DFT results

1. bare Ta(110) slab, surface Ta atom (bonded to 10 Ta, and to 2 Cl and W of the adsorbate; 0.1 Å above the adsorbate-free surface's top heavy atom) beside the adsorbed product of the step WCl4* → WCl3* + Cl* (earlier: WCl5 dissociates at its bond to Cl), coverage 0.81 per nm²: r2SCAN+rVV10 (remark: the product may have lower forms) shortest bond length Ta-Ta 2.85 Å, longest bond length Ta-Ta 3.37 Å, shortest bond length Ta-Cl (to the adsorbate) 2.61 Å, longest bond length Ta-Cl (to the adsorbate) 2.64 Å, bond length Ta-W (to the adsorbate) 3.08 Å